Simulation summary

Formula; Space group; System; Theory; Remark; Result
tetragonal UNiGa5; #123; neutral nickel-on-gallium antisite defect (Ni_Ga) (12-fold site), simulation box of 28 atoms; r2SCAN meta-GGA; "not the ground state; doubtful"; net spin moment of the cell 9.676 μB
Sc2S3; Fddd; Sn substituting for Sc (site 2 of 2), 1 in 16; DFT (PBEsol); -; substitution energy 4.5 eV
monoclinic CsAuTe2Se; #15; -; HISS; -; "theoretical widest gap near the Fermi level 1.711 eV; theoretical gap between filled and empty levels 1.711 eV"
Ti2TaB6; P6/mmm; Ga substituting for B, 1 in 18; r2SCAN+SOC; -; substitution energy 3.9 eV
monoclinic In2Al2N3P; #6; neutral indium-on-aluminum antisite defect (In_Al) (site 2 of 4), simulation box of 32 atoms; HSE06 hybrid DFT; -; theoretical gap between filled and empty levels 0.067 eV
tetragonal Ti2Mn2Rh2GaAl; #115; neutral aluminum-on-gallium antisite defect (Al_Ga), simulation box of 32 atoms; r2SCAN+rVV10; doubtful: the cells may be in different spin or electronic states, so their differences needn't come from the stated change; "density of states within about 0.4 eV of the Fermi level 0.541 states/eV per atom; spin polarisation near the Fermi level -60.36 %; net spin moment of the cell 8.257 μB; largest spin moment on one atom 1.666 μB"
LaAlF6; Fm-3m; -; HISS; -; mean electron mass 0.64 m_e
orthorhombic Ni5Cu7; #25; neutral vacant nickel site (Va_Ni) (site 4 of 5), simulation box of 48 atoms; r2SCAN meta-GGA; -; "mean outward shift of the defect site's first shell of neighbours -0.025 Å; largest shift of a host atom 0.064 Å"
Sc2NO; C2/c; (001) surface, 11.1 Å film; DFT (PBEsol); doubtful: the cell isn't fully relaxed; work function 1.6 eV
(110) cubic Cs2NaTiBr6 surface; #225; 7.7 Å thick film; DFT (PBEsol); -; electron affinity 3.9 eV
orthorhombic RuIrO4; #65; neutral native oxygen interstitial (O_i), 24 atoms per supercell, pure elements as reference; SevenNet-l3i5 (machine-learned potential); -; defect formation energy 2.3 eV
(101) tetragonal Ta3WMo2 surface; #123; 9.1 Å thick film; r2SCAN meta-GGA; -; density of states within about 0.2 eV of the Fermi level 0.800 states/eV per atom
(110) Heusler UNi2Sn surface; -; 9.0 Å thick film; DFT-LDA; -; "density of states within about 0.2 eV of the Fermi level 1.967 states/eV per atom; spin polarisation near the Fermi level 57.39 %; largest spin moment on one atom 1.741 μB"
stannite Ag2CdGeSe4; I-42m; Zn substituting for Ag, 1 in 8; r2SCAN+SOC; -; substitution energy -0.4 eV
trigonal Sc4Ga2CN; #164; neutral nitrogen-on-scandium antisite defect (N_Sc) (next to 3 C), simulation box of 32 atoms; SG4; -; density of states within about 0.4 eV of the Fermi level 0.568 states/eV per atom
PdSnS4; C2/m; neutral S-on-Sn antisite, 36-atom cell, from the pure elements; r2SCAN+D3(BJ); -; defect formation energy 3.2 eV
Rb2NiSb2; -; (100)-oriented film, roughly 7 angstroms thick, using the ordered phase's crystallographic axes, outermost antimony atoms replaced by phosphorus; HSE12; -; theoretical smallest direct gap 1.885 eV
trigonal Au2ZnGa2; #164; -; PET-OMat-S (machine-learned potential); -; lowest optical phonon at the zone centre (negative if imaginary) 30.06 cm⁻¹
(0001) hexagonal MnNi3 surface; #194; 4.0 Å thick film; r2SCAN+rVV10; -; largest spin moment on one atom 3.933 μB
Cd5STe4; I-4m2; -; MACE-MPA-0 (machine-learned potential); -; energy of formation -0.5 eV/atom
Ti2Co3IrPt2; C2/m; -; DFT (PBEsol); -; "density of states within about 0.4 eV of the Fermi level 0.929 states/eV per atom; spin polarisation near the Fermi level -30.20 %; shear modulus (Hill average) 135.7 GPa; Young's modulus (Hill average) 326.6 GPa; highest zone-centre vibration of the computed cell 290.1 cm⁻¹; largest spin moment on one atom 0.946 μB"
monoclinic TiCu2Al3; #6; neutral vacant copper site (Va_Cu) (11-fold site), simulation box of 24 atoms; HSE06 hybrid DFT; -; density of states within about 0.4 eV of the Fermi level 0.330 states/eV per atom
tetragonal Ca2Pd4SnGe3; #115; germanium-site arsenic (As_Ge) (4-fold site), 1/12 substitution; MACE-MPA-0 (machine-learned potential); -; substitution energy -0.1 eV
(10-10) hexagonal Ca3IrAl3Si2 surface; #189; 11.8 Å thick film; r2SCAN meta-GGA; -; surface energy 1.1 J/m2
orthorhombic MgTeMoO6; #18; two-dimensional structure, 2 layers thick; EV93; doubtful; hole mass (harmonic mean over directions) 2.904 m_e
monoclinic ZnCo5Al3Si6; #12; close dopant pair; DFT (PBEsol); doubtful; interaction energy of the pair (negative for attraction) 0.906 eV
hexagonal InGaSeTe; #186; indium-site lead (Pb_In), 1/8 substitution; HSE06+D3(BJ); -; theoretical gap between filled and empty levels 0.000 eV
trigonal Sc3Zr3MnAs2; #157; -; DFT-LDA; -; density of states within about 0.4 eV of the Fermi level 1.099 states/eV per atom
orthorhombic Sr3InO; #51; neutral vacant indium site (Va_In), simulation box of 30 atoms; DFT (PBEsol); -; density of states within about 0.4 eV of the Fermi level 0.594 states/eV per atom
triclinic Ga5BAs6; #1; arsenic-site antimony (Sb_As) (site 5 of 6), 1/24 substitution; DFT-LDA; doubtful: it includes the strain energy of another functional's geometry; substitution energy 0.0 eV
orthorhombic ordered Mg0.5Cd0.5Te; #26; magnesium-site bismuth (Bi_Mg), 1/8 substitution; r2SCAN meta-GGA; -; "net spin moment of the cell 1 μB; largest spin moment on one atom 0.430 μB"
BaLaNO; R3m; Hf substituting for La, 1 in 7; DFT (PBEsol); -; "lattice constant a 3.709 Å; lattice constant c 18.79 Å; mean distance from the doped site to its 6 nearest neighbours 2.318 Å; change in volume per atom -3.550 %"